Computed values

## Cd₄Se₃S [No. 215], neutral vacancy on the selenium sublattice (V_Se), periodic cell with 32 atoms
DFT (PBEsol) results
average outward displacement of the defect's nearest neighbors: -0.483 angstrom
maximum host-atom displacement Δr_max: 0.484 angstrom

## La3YO6 [Cm], neutral La vacancy (site 2 of 3), 30-atom cell
DFT (LDA) results
average outward displacement of the defect's nearest neighbors: 0.286 angstrom
maximum host-atom displacement Δr_max: 0.889 angstrom

## fluorite-type CoSi₂, neutral cobalt-on-silicon antisite defect (Co_Si), periodic cell with 24 atoms
DFT (PBEsol) results
average outward displacement of the defect's nearest neighbors: -0.015 angstrom
maximum host-atom displacement Δr_max: 0.015 angstrom

## In₂Ga₂AsSb₃ [No. 160], neutral vacancy on the gallium sublattice (V_Ga) (next to 1 As and 3 Sb), periodic cell with 32 atoms
DFT (r2SCAN) results
average outward displacement of the defect's nearest neighbors: -0.182 angstrom
maximum host-atom displacement Δr_max: 0.258 angstrom

## Ge2As2Te5 [P-3m1], neutral As vacancy, 36-atom cell
rVV10 results
average outward displacement of the defect's nearest neighbors: -0.015 angstrom
maximum host-atom displacement Δr_max: 0.343 angstrom

## 1T-PtTe₂, neutral vacancy on the tellurium sublattice (V_Te), periodic cell with 27 atoms
DFT (PBEsol) results
average outward displacement of the defect's nearest neighbors: 0.119 angstrom
maximum host-atom displacement Δr_max: 0.187 angstrom

## cubic NbC, neutral vacancy on the niobium sublattice (V_Nb), periodic cell with 54 atoms
DFT (r2SCAN) results
average outward displacement of the defect's nearest neighbors: 0.039 angstrom
maximum host-atom displacement Δr_max: 0.066 angstrom

## VWGe₂Si₂ [No. 38], neutral germanium-on-vanadium antisite defect (Ge_V), periodic cell with 36 atoms
DFT (r2SCAN) results
average outward displacement of the defect's nearest neighbors: 0.117 angstrom
maximum host-atom displacement Δr_max: 0.150 angstrom